With ωB97M(2)//PBE0-D3(BJ), we obtain for the gas-phase reaction Si(NH2)3(NMe2) → Si(NH2)2(NMe2) + NH2 (remark: not checked against measurements) a bond dissociation enthalpy, ΔH_298 of 477.3 kJ mol⁻¹. Calculations on the gas-phase reaction MoO2(Me-amd)2 → MoO(Me-amd)2 + O (Me-amd: N,N'-dimethylacetamidinato) with r²SCAN-D4//PBE0-D3(BJ) (remark: not checked against measurements) yield a bond dissociation enthalpy, ΔH_298 of 537.6 kJ mol⁻¹. Calculations on the gas-phase reaction CF3I → CF3 + I with PBE0-D3(BJ) yield a bond dissociation enthalpy, ΔH_298 of 212.8 kJ mol⁻¹ and an entropy of reaction, ΔS_rxn (T = 298 K, P = 1 bar) of 138 J/(mol K). With ωB97M-V//PBE0-D3(BJ), we obtain for the gas-phase reaction CH2Cl2 → CHCl2 + H a bond dissociation enthalpy, ΔH_298 of 400.1 kJ mol⁻¹, a reaction Gibbs energy, Δ_rG, at T = 298 K and p = 1 bar of 364 kJ mol⁻¹, a reaction Gibbs energy, Δ_rG, at T = 500 K and p = 1 bar of 339 kJ mol⁻¹ and a reaction Gibbs energy, Δ_rG, at T = 700 K and p = 1 bar of 312 kJ mol⁻¹. With ωB97M-V//PBE0-D3(BJ), we obtain for the gas-phase reaction SnH3(NEt2) → SnH2(NEt2) + H a bond dissociation enthalpy, ΔH_298 of 299.1 kJ mol⁻¹, a reaction Gibbs energy, Δ_rG, at T = 298 K and p = 1 bar of 265 kJ mol⁻¹, a reaction Gibbs energy, Δ_rG, at T = 500 K and p = 1 bar of 241 kJ mol⁻¹ and a reaction Gibbs energy, Δ_rG, at T = 700 K and p = 1 bar of 216 kJ mol⁻¹. With ωB97M(2)//PBE0-D3(BJ), we obtain for the gas-phase reaction Cr(CO)5(PMe3) → Cr(CO)5 + PMe3 (remark: this method missed its lab check) a bond dissociation enthalpy, ΔH_298 of 228.9 kJ mol⁻¹. With CCSD(T)//PBE0-D3(BJ), we obtain for the gas-phase reaction Al(CF3)Cl2 → AlCl2 + CF3 (remark: not checked against measurements) a bond dissociation enthalpy, ΔH_298 of 318.1 kJ mol⁻¹. Calculations on the gas-phase reaction PH2(OtBu) → PH2 + OtBu with ωB97M-V//PBE0-D3(BJ) (remark: not checked against measurements) yield a bond dissociation enthalpy, ΔH_298 of 331.9 kJ mol⁻¹, a reaction Gibbs energy, Δ_rG, at T = 298 K and p = 1 bar of 281 kJ mol⁻¹, a reaction Gibbs energy, Δ_rG, at T = 500 K and p = 1 bar of 245 kJ mol⁻¹ and a reaction Gibbs energy, Δ_rG, at T = 700 K and p = 1 bar of 209 kJ mol⁻¹. With ωB97M(2)//PBE0-D3(BJ), we obtain for the gas-phase reaction B(allyl)Cl2 → BCl2 + allyl (remark: not checked against measurements) a bond dissociation enthalpy, ΔH_298 of 378.7 kJ mol⁻¹. Calculations on the gas-phase reaction Ga(allyl)Me2 → GaMe2 + allyl with CCSD(T)//PBE0-D3(BJ) (remark: not checked against measurements; the program warned about an electronic state) yield a bond dissociation enthalpy, ΔH_298 of 259.3 kJ mol⁻¹. With CCSD(T)//PBE0-D3(BJ), we obtain for the gas-phase reaction FeCpCl(CO)2 → FeCl(CO)2 + Cp (remark: not checked against measurements; a ground state's spin is unsure; a large T1 diagnostic) a bond dissociation enthalpy, ΔH_298 of 342.2 kJ mol⁻¹. Calculations on the gas-phase reaction InCl2I → InCl2 + I with ωB97M(2)//PBE0-D3(BJ) (remark: not checked against measurements) yield a bond dissociation enthalpy, ΔH_298 of 258.7 kJ mol⁻¹. Calculations on the gas-phase reaction VO(OH)3 → VO(OH)2 + OH with ωB97M(2)//PBE0-D3(BJ) (remark: not checked against measurements) yield a bond dissociation enthalpy, ΔH_298 of 413.1 kJ mol⁻¹. Calculations on the gas-phase reaction ZnMe2(NMe3) → ZnMe2 + NMe3 with r²SCAN-D4//PBE0-D3(BJ) (remark: not checked against measurements) yield a bond dissociation enthalpy, ΔH_298 of 39.6 kJ mol⁻¹. With ωB97M-V//PBE0-D3(BJ), we obtain for the gas-phase reaction WH6 → WH5 + H (remark: not checked against measurements) a bond dissociation enthalpy, ΔH_298 of 265.9 kJ mol⁻¹, a reaction Gibbs energy, Δ_rG, at T = 298 K and p = 1 bar of 227 kJ mol⁻¹, a reaction Gibbs energy, Δ_rG, at T = 500 K and p = 1 bar of 199 kJ mol⁻¹ and a reaction Gibbs energy, Δ_rG, at T = 700 K and p = 1 bar of 171 kJ mol⁻¹. Calculations on the gas-phase reaction WCl5(NEt2) → WCl5 + NEt2 with CCSD(T)//PBE0-D3(BJ) (remark: not checked against measurements; spin-orbit coupling is treated only roughly) yield a bond dissociation enthalpy, ΔH_298 of 220.7 kJ mol⁻¹. Calculations on the gas-phase reaction GeH3(NEtMe) → GeH2(NEtMe) + H with ωB97M(2)//PBE0-D3(BJ) yield a bond dissociation enthalpy, ΔH_298 of 334.3 kJ mol⁻¹. Calculations on the gas-phase reaction MoCl5(NH3) → MoCl5 + NH3 with CCSD(T)//PBE0-D3(BJ) yield a bond dissociation enthalpy, ΔH_298 of 105.5 kJ mol⁻¹. Calculations on the gas-phase reaction Ga(NHtBu)3 → Ga(NHtBu)2 + NHtBu with CCSD(T)//PBE0-D3(BJ) (remark: not checked against measurements) yield a bond dissociation enthalpy, ΔH_298 of 351.0 kJ mol⁻¹. Calculations on the gas-phase reaction Zn(NEtMe)2 → Zn(NEtMe) + NEtMe with ωB97M-V//PBE0-D3(BJ) (remark: not checked against measurements) yield a bond dissociation enthalpy, ΔH_298 of 296.9 kJ mol⁻¹, a reaction Gibbs energy, Δ_rG, at T = 298 K and p = 1 bar of 238 kJ mol⁻¹, a reaction Gibbs energy, Δ_rG, at T = 500 K and p = 1 bar of 196 kJ mol⁻¹ and a reaction Gibbs energy, Δ_rG, at T = 700 K and p = 1 bar of 154 kJ mol⁻¹. With ωB97M(2)//PBE0-D3(BJ), we obtain for the gas-phase reaction Mg(dmamp)2 → Mg(dmamp) + dmamp (dmamp: 1-dimethylamino-2-methyl-2-propoxo) (remark: not checked against measurements) a bond dissociation enthalpy, ΔH_298 of 487.4 kJ mol⁻¹. Calculations on the gas-phase reaction SbCl2(NiPr2) → SbCl2 + NiPr2 with ωB97M(2)//PBE0-D3(BJ) (remark: not checked against measurements) yield a bond dissociation enthalpy, ΔH_298 of 243.9 kJ mol⁻¹. With ωB97M-V//PBE0-D3(BJ), we obtain for the gas-phase reaction YCl2(NEtMe) → YCl2 + NEtMe (remark: not checked against measurements) a bond dissociation enthalpy, ΔH_298 of 370.5 kJ mol⁻¹, a reaction Gibbs energy, Δ_rG, at T = 298 K and p = 1 bar of 316 kJ mol⁻¹, a reaction Gibbs energy, Δ_rG, at T = 500 K and p = 1 bar of 277 kJ mol⁻¹ and a reaction Gibbs energy, Δ_rG, at T = 700 K and p = 1 bar of 239 kJ mol⁻¹. With r²SCAN-D4//PBE0-D3(BJ), we obtain for the gas-phase reaction Si(NMe2)(OMe)3 → Si(OMe)3 + NMe2 (remark: not checked against measurements) a bond dissociation enthalpy, ΔH_298 of 390.0 kJ mol⁻¹.